Formula	Symmetry	Case	Theory	Remark	Result
the reaction Ru(cymene)(tmm)* → Ru(cyclo[C(C(CH3)2)CHCHC(CH3)CHCH])(tmm)* + H* on Ru(0001) precovered with 7.5 O per nm²	-	1.59 nm² cell, cymene: p-cymene, tmm: trimethylenemethane	optB88-vdW//rev-vdW-DF2	the same calculation in rev-vdW-DF2 missed its lab check on clean surfaces' barriers; the barrier may be too high, as the path starts above the reactants' lowest state	barrier height from the adsorbed reactant to the transition state 1.44 eV; TS energy shift, covered minus clean surface, gas-referenced 1.16 eV
B atom occupying an Ni site in amorphous Ni60Nb40	-	average over sites	RPBE on r2SCAN geometries	not checked against measurements; a learned potential made the glass; only 2 sites gave a value; sites were chosen for an easy hop of the host's atom	hopping barrier to a neighbouring vacant Ni site 0.47 eV
a-InGaZnO (In:Ga:Zn = 1:3:2)	-	O atom (bonded to 2 Ga and 1 Zn; 2.69 Å from the defect) at an O vacancy holding one H (charge +1; as H on metal; the missing O was bonded to 2 Ga and 2 Zn; nearest metals Zn at 1.7 Å, Ga at 1.9 Å, Ga at 2.3 Å, Zn at 2.4 Å and Ga at 3.4 Å)	DFT (r2SCAN)	not checked against measurements; a learned potential made the glass; without the cell's charged background, about 0.2 eV higher per unit of positive charge; with the core hole its sign may differ	initial-state O 1s core-level shift (CLS) from the mean O binding energy in the defect-free film 0.08 eV; initial-state contribution to the O 1s binding energy shift, referenced to the same atom with no defect present -0.09 eV
monoclinic HfO2	P21/c	Y on Hf's site next to interstitial Li, charge +1, spin 1/2, about C1 symmetry, nucleus: O with 2 Hf at 2.10 to 2.23 Å and 1 Y at 2.28 Å, with the most spin	DD-PBE0 on HSE06 geometries	a lower, rearranged state exists	isotropic ¹⁷O hyperfine constant A_iso -41.1 MHz; ¹⁷O dipolar hyperfine coupling T (A∥ = a_iso + 2T) -117 MHz; eQV_zz/h at the ¹⁷O nucleus -14.1 MHz; Voronoi spin population of the atom 0.782 electrons
(101) facet of SiO2 in the α-cristobalite phase capped with 4.9 OCH3 per nm²	-	N atom (in C6H6N; bonded to H and C, and to C of the surface; accepting an H bond from O, donating an H bond to O) of reacted aniline (split into C7H9N (with CH3 from the slab, with no bond to the surface) and H (on O)), adsorption density 0.61 nm⁻²	r2SCAN ΔSCF on r2SCAN+rVV10 geometries	its lab check passed, but had no case like this; other products may be lower	BE(N 1s) relative to E_vac of the surface prior to adsorption (single-line experimental calibration) 403.97 eV
reaction SiOC(CH3)(CHC(CH3)(O))* → acac* + Si* on Co/Si-terminated CoSi2(110)	-	acac: acetylacetonate	RPBE//rev-vdW-DF2	not checked against measurements	energy of reaction with all species adsorbed separately -0.04 eV
C-type Dy2O3	-	lanthanum at the dysprosium position (LaDy), site 8a, first shell 6 × O at 2.28 Å on average, in the dopant's best-case growth limit, with La at -7.53 eV and Dy at -7.83 eV versus their elemental reference phases	r2SCAN with HSE06 band edges	the guest's 4f shell is frozen; not checked against measurements	formation energy at the VBM for charge state 0 0.21 eV; defect formation enthalpy with the Fermi energy at midgap 0.21 eV
O3 adsorbed on Ir(111) precovered with 1.2 (EtCp) per nm²	-	1.61 nm² cell	r2SCAN+rVV10//rev-vdW-DF2	the same calculation in rev-vdW-DF2 missed its lab check on clean surfaces; an adsorbed state may be short-lived; it may split as it lands	E_ads (negative if bound) -3.39 eV
aqueous [Pt(C3H4N2)2(H2O)2]²⁺	-	square planar, singlet, ligand bound by 2 ring N, protonated at ring N ×2; ligand, in any protonation state: pyrazole	ωB97M-V/SMD//B3LYP-D4 with no outer waters	-	highest occupied orbital eigenvalue εH -9.668 eV; orbital energy of the possibly diffuse LUMO 0.388 eV; continuum solvation energy -788.4 kJ mol⁻¹; dipole moment relative to the centre of mass 7.30 D
gaseous B(OiPr)	-	name: isopropoxoboron	binary-encounter-Bethe (BEB) theory on G0W0 levels//ωB97X-D3(BJ)	not checked against measurements	total ionisation cross section σ_ion for 10 eV electrons 0.164 Å²; total ionisation cross section σ_ion for 12 eV electrons 0.536 Å²; total ionisation cross section σ_ion for 15 eV electrons 1.40 Å²; total ionisation cross section σ_ion for 20 eV electrons 3.81 Å²; total ionisation cross section σ_ion for 30 eV electrons 7.57 Å²; total ionisation cross section σ_ion for 50 eV electrons 10.8 Å²
Ta(CH3)3Cl2(ads) → Ta(CH3)2Cl2(ads) + CH3(ads) on TaSi2(10-12) (Si termination, Cl precoverage 7.9 nm⁻²)	-	slab cell with a surface area of 1.53 nm²	harmonic transition-state theory on r2SCAN+rVV10//rev-vdW-DF2	the same calculation in rev-vdW-DF2 missed its lab check on clean surfaces' barriers; the surface itself rearranges; the layer rearranges into a lower form than its reference; counts from the reactant's rearranged layer; the top may be too high, as its layer is in a higher form than the reactant's; may include a further rebuilding of the surface; DFT didn't follow the whole path; may be too fast, as any rise to the separated fragments isn't counted	lg(k_fwd/s⁻¹) at 200 °C 0.1; lg(k_fwd/s⁻¹) at 300 °C 2.0; lg(k_fwd/s⁻¹) at 400 °C 3.3
α-Al2O3	-	calcium-vacancy pair (CaAl–VO), energetically preferred configuration in each charge state	hybrid DFT (HSE06)	not checked against measurements	V_rel (q = +1, EF = VBM) 9.6 Å3; relaxation volume in charge state +1 with the Fermi level at the conduction band minimum 17.8 Å3; slope of defect formation energy vs. (001) biaxial tensile strain, charge state +1, Fermi level at VBM -216 meV/%; strain derivative of the defect formation energy for uniaxial stress along [100] (tensile strain positive), charge state +1, EF at the VBM, minimum over defect orientations -116 meV/%; maximum strain derivative of the defect formation energy over orientations, uniaxial tension along [100], charge state +1, Fermi level at the VBM -15 meV/%
the aqueous cleavage of the B-O bond of B(OH)F-OSi(OH)3 (a cluster model of borosilicate glass) by HO2⁻ (keeping its O-O bond)	-	3 further explicit waters, etchant at 1 mol/L, associative path	PBE0-D3(BJ)/SMD//B3LYP-D4	this method missed its lab check	relative Gibbs energy of the pre-reactive complex (25 °C, separated reactants as zero) -29.5 kJ mol⁻¹; Gibbs free energy of the first transition state (B-O bond formation and H transfer) relative to the separated reactants at 25 °C -12.2 kJ mol⁻¹; free energy ΔG of the reaction intermediate referenced to infinitely separated reactants (adduct, 25 °C) -70.4 kJ mol⁻¹; Gibbs energy of the B–O cleavage transition state (TS2) at 25 °C measured from the reactants at infinite separation 12.1 kJ mol⁻¹; ΔGPC relative to isolated reactants (T = 25 °C) -55.4 kJ mol⁻¹
SiH3CH3(ads) → CH3(ads) + SiH3(ads) on Mo3Si(110) (Si termination, Br precoverage 7.4 nm⁻²)	-	slab cell with a surface area of 1.35 nm²	rev-vdW-DF2	this method missed its lab check on clean surfaces' barriers	barrier height from the adsorbed reactant to the transition state 1.26 eV; TS energy vs. gas-phase reactant 1.03 eV
HfO4Zr	Pc	scandium-hydrogen pair (Sc_{Hf}–H_{i}), overall spin moment 1 μB when the defect charge is -1, 0 μB when it is -2	DD-r2SCAN	one charge is never the lowest (negative U); a lower electronic state was found; the host also self-traps holes; such barriers missed their lab check, and real ones can be far lower	non-radiative hole-capture barrier by Marcus theory, starting from charge state -2 0.03 eV
4H-CSi	P6_3mc	sulfur-vacancy pair (SC–VSi), 4H polytype, charge 0, spin 1, on the hexagonal site of C and the hexagonal site of Si, about Cs symmetry, nucleus: Si with 4 C at 1.83 to 1.90 Å, 1.83 Å from the atom with the most spin, mean of 2 alike	DD-PBE0 on HSE06 geometries	-	Voronoi spin population of the atom 0.003 electrons
the reaction Zr(Cp)* → Zr(cyclo[CCHCHCHCH])* + H* on Al-terminated D023-ZrAl3(110)	-	-	harmonic transition-state theory on rev-vdW-DF2	this method missed its lab check on barriers	lg(k_fwd/s⁻¹) at 200 °C -4.6; lg(k_fwd/s⁻¹) at 300 °C -1.7; lg(k_fwd/s⁻¹) at 400 °C 0.4; log10 of the reverse rate coefficient in s⁻¹ per surface site at 300 °C, for unit coverages of the reacting species 2.9
clean GaAs(110) surface	-	reaction Ga(CH3)3(g) → Ga(CH3)2* + CH3* (dissociative adsorption; Ga(CH3)2 goes to the Sb atom and CH3 to the Ga atom) at two bonded surface atoms (bare Ga and bare Sb), in-plane supercell area 1.35 nm²	r2SCAN+rVV10	-	r(Ga-Sb), bond formed, in the product geometry 2.62 angstrom; r(C-Ga), bond formed, in the product geometry 1.97 angstrom
rutile GeO2	P4_2/mnm	silicon-vacancy pair (SiGe–VO), charge 0, C2v symmetry, local vibrational mode: the 2nd highest of 2, in a phonon gap	DFT (r2SCAN)	its lab check passed, but had no case like this; may lie within the host's longitudinal optical band	ω_harm 484 1/cm
normal Si-O bond in the near-interface region of SiO2 on the polar faces of Al0.25Ga0.75N	-	1.6 Å into the amorphous SiO2 from interface 1, the metal face, (0001), of Al0.25Ga0.75N against SiO2, total charge 0, reaction: Si-O + HF → Si-F + H-O	HSE06 + transition-state theory with a kT/h prefactor	one path at one site in one model; may include a change elsewhere in the stack; not checked against measurements	log10(kf/s⁻¹) with zero-point energy correction at 125 °C -7.8; log10(kf/s⁻¹) with zero-point energy correction at 400 °C 0.9; zero-point-corrected log10 of the reverse reaction rate in s⁻¹ at 125 °C -22.2; zero-point-corrected log10 of the reverse reaction rate in s⁻¹ at 400 °C -7.6
a-InGaZnO (In:Ga:Zn = 3:1:2)	-	In atom (with a share of the trapped electrons; neighbours O at 2.15, 2.16, 2.22 and 2.22 Å; nearest metal In at 2.73 Å; 2.15 Å from the defect) at an O vacancy holding one H (charge -1; as H on metal; the missing O was bonded to 3 In and 1 Ga; nearest metals In at 2.0 Å, Ga at 2.1 Å, In at 2.2 Å, In at 2.2 Å and Zn at 3.3 Å)	DFT (r2SCAN)	such values missed their lab check, which had only other elements; a learned potential made the glass; it may ionize in a larger cell; metals trap two of the electrons, and in HSE06 such forms are almost never as stable as charge +1	C_Q(¹¹⁵In) -248 MHz; ηQ 0.57
beta-Si3N4	P63/m	B on Si's site next to C on Si's site, net spin 1 μB at charge 0 and 0 μB at charge -1, in a metastable form at charge 0	HISS + one-dimensional multiphonon theory with HSE06 coupling	the pair isn't bound at some charges; from an extrapolated curve; near or past the s-wave limit, so it only shows fast capture; such values missed their lab check badly, and real capture can be far faster	σp (direct multiphonon, 300 K, q = -1) 1.7e-13 cm²
InGaZnO4	P2/m	vacancy of O next to a vacancy of O, Ga and Zn ordered in rows, charge +1, spin 1/2, on the O site with 3 In and 1 Zn at a mean 2.12 Å and the O site with 3 In and 1 Zn at a mean 2.12 Å, about C2h symmetry, nucleus: In with 4 O at 2.17 to 2.26 Å, 3.3 Å from the atom with the most spin, mean of 2 alike	r2SCAN on HSE06 geometries	this charge is never the stable one	quadrupolar coupling constant CQ of ¹¹⁵In 226 MHz; Voronoi spin population of the atom 0.074 electrons
SnS2	P-3m1	1T polytype, in tension along [0001], other stresses relaxed	optB88-vdW	-	true stress at 13.4% tensile strain 1.46 GPa; true stress at 15% tensile strain 1.43 GPa; true stress at 17.5% tensile strain 1.41 GPa